First-principles data

With DFT-r2SCAN, we obtain for Mo₂Mn₂CuAl₂B₂ [Cmmm] an average volume per atom of 12.2 A^3/atom.